Simulation summary

InAgHf4 (space group Cmmm); r2SCAN; Im ε_inter at ħω = 0.5 eV: 48; Im ε_inter at ħω = 0.75 eV: 42; Im ε_inter at ħω = 1 eV: 31; Im ε_inter at ħω = 1.25 eV: 26; Im ε_inter at ħω = 1.5 eV: 26; Im ε_inter at ħω = 2 eV: 23
W2CuLuO8 (space group P2/c); r2SCAN; n(W 5d) per atom summed over filled states: 3.1; normalized first moment of the occupied W 5d projected density of states about the VBM: -6.68 eV; n(O 2p) per atom summed over filled states: 4.9; normalized first moment of the occupied O 2p projected density of states about the VBM: -5.20 eV
C14H32B2MnO18 (space group P-1); r2SCAN+rVV10; mean Bader charge on manganese atoms: 1.61 e; mean Bader charge on hydrogen atoms: 0.49 e; mean Bader charge on boron atoms: 2.31 e; mean Bader charge on carbon atoms: 0.12 e; mean Bader charge on oxygen atoms: -1.32 e
BiCuP2Se6 (space group R-3); r2SCAN+rVV10; hydrostatic pressure coefficient of the energy gap: -2.1 meV/GPa; calculated change in band gap per unit volumetric strain: 0.05 eV; calculated derivative of the smallest direct gap with respect to ln V: -0.88 eV; bulk modulus under hydrostatic loading: 23.7 GPa
Ti6ZnAl5 (space group Cmmm); r2SCAN; K_0: 114 GPa
CsUF5 (space group Imma); r2SCAN+U; formation energy: -3.71 eV/atom
ZnCa2SbAs (space group P2_1/m); HSE06; calculated smallest valence-to-conduction band separation at the same k-point: 1.30 eV; calculated band gap with SOC: 0.84 eV; calculated minimum direct band gap with spin-orbit coupling: 1.26 eV
Ir4MnY2P3 (space group P-4m2); r2SCAN; mean Bader charge on yttrium atoms: 1.80 e; mean Bader charge on manganese atoms: 0.71 e; mean Bader charge on iridium atoms: -0.87 e; mean Bader charge on phosphorus atoms: -0.28 e
Y5SbSe5 (space group C2/m); r2SCAN+rVV10; CIELAB lightness L*: 50; CIELAB a*: -8; b* (CIELAB color): -8; CIELAB chroma C*: 11
TbMnO3 (space group Pnma); r2SCAN+U; n(Tb 5d) per atom summed over filled states: 1.2; normalized first moment of the occupied Tb 5d projected density of states about the VBM: -4.35 eV; n(Mn 3d) per atom summed over filled states: 4.9; normalized first moment of the occupied Mn 3d projected density of states about the VBM: -4.24 eV; n(O 2p) per atom summed over filled states: 5.0; normalized first moment of the occupied O 2p projected density of states about the VBM: -3.81 eV
Cr2Eu2FrF11 (space group I4/mmm); r2SCAN+U; mean atomic spin moment of europium including its induced spin density: 6.99 Bohr magnetons; mean atomic spin moment of chromium including its induced spin density: 2.99 Bohr magnetons
Au3Cu3Mn (space group P6_3/m); r2SCAN; Bader volume averaged over Mn sites: 11.6 Å³; Bader volume averaged over Cu sites: 12.3 Å³; Bader volume averaged over Au sites: 18.5 Å³
Pd8BaO16 (space group Pc); r2SCAN; calculated E_g: 0.00 eV
Ag3Zr2Sc3 (space group Immm); r2SCAN; K_0: 86 GPa
Tl3TiSb3S8 (space group R-3m); r2SCAN+rVV10; Bader volume averaged over Tl sites: 29.6 Å³; Bader volume averaged over Ti sites: 9.5 Å³; Bader volume averaged over Sb sites: 19.6 Å³; Bader volume averaged over S sites: 27.2 Å³
La2Pd3GaAl4 (space group P-4m2); r2SCAN; Im ε_inter at ħω = 3 eV: 7.1; Im ε_inter at ħω = 5 eV: 7.1
RbPbI2F (space group P4/mmm); HSE06; calculated E_g: 2.12 eV
NbK2Br6 (space group P2_1/c); r2SCAN+rVV10; magnetization: 0.041 T
Sr2Pd2Ga3 (space group C2/m); r2SCAN; hyperbolic window width: 0.00 eV; average interband ε₂ between 800 and 2500 nm: 29
W4TiSi10 (space group I4/mmm); r2SCAN; CIELAB lightness L*: 73; CIELAB a*: -1; b* (CIELAB color): -4; CIELAB chroma C*: 4
Pd2AuIn4 (space group R-3m); r2SCAN; DOS at E_F with SOC: 0.40 per eV per atom
Ag5TeSe4 (space group P-1); r2SCAN; nearest-neighbour Ag–Se distance: 2.55 Å; nearest-neighbour Te–Se distance: 2.78 Å
TiMnSn (space group P63/mmc); r2SCAN; principal EFG component V_zz at the Ti site: -1.65 ×10²¹ V/m²; asymmetry parameter η of the Ti EFG tensor: 0.00; magnitude of C_Q(Ti): 9.85 MHz; highest nuclear quadrupole resonance frequency of titanium: 2.11 MHz; principal EFG component V_zz at the Mn site: 3.09 ×10²¹ V/m²; asymmetry parameter η of the Mn EFG tensor: 0.00
Co3TiB2 (space group P6/mmm); r2SCAN; volume-normalized absorption cross section of a small nanosphere in water (400–700 nm): 14 μm²/μm³; volume-normalized absorption cross section of a small nanosphere in water (700–1350 nm): 3.8 μm²/μm³